Calculated properties

* I2S2Zr (#2), isolated sheet, 2L: r2SCAN+D3(BJ)-ATM electron affinity (EA) 4.6 eV
* Cu4Ga3La2Sn (#21), Zn at the Ga position (ZnGa) (5-fold site), on 1 of 9 sublattice sites: DFT (PBEsol) unit-cell parameter a 6.036 Å, lattice parameter b 6.059 Å, unit-cell parameter c 10.14 Å, average bond length at the dopant site (5 nearest neighbors) 2.488 Å, volumetric strain based on volume per atom 0.034 %
* GaIn5P2Sb4 (#25), neutral Ga-on-P antisite defect (GaP) (next to 2 Ga and 2 In), 24-atom simulation cell, with respect to the elemental phases: DFT-LDA defect formation enthalpy ΔHf 1.0 eV
* AlHg2KS4 (010) (#23), 11.2 Å thick film: DFT (r2SCAN) specific surface energy 0.2 J m⁻²
* BaKMo6Te6 (#174): PET-OMat-S (machine-learned potential) bulk modulus B0 35 GPa
* PrAgSb2 (P4/nmm): DFT (r2SCAN) net magnetic moment μ 0.5 μB per atom
* W7Ni6 (R-3m): MEAM (force field) (remark: without LO-TO splitting) ω_max(Γ) 1263 cm⁻¹
* GeSc5Te5 (100) (#12), 12.1 Å thick film: SG4 work function φ 3.9 eV
* Au2Ag (I4/mmm), (001) surface, 12.3 Å film: SevenNet-0 (machine-learned potential) specific surface energy 0.7 J m⁻²
* Cu11Hf4Ni (#8): DFT (r2SCAN) density ρ 11.08 g cm⁻³, mean nearest-neighbour distance 2.536 Å, unit-cell parameter a 9.081 Å, lattice parameter b 8.780 Å, unit-cell parameter c 7.133 Å, interaxial angle β in the conventional cell 129.1 deg
* MnIr2Co (I-4m2), (100) surface, 5.5 Å film: DFT (r2SCAN) computed band-gap energy 0.0 eV
* In4PAs2Sb (P-42m): DFT (r2SCAN) unit-cell parameter a 6.174 Å, unit-cell parameter c 6.166 Å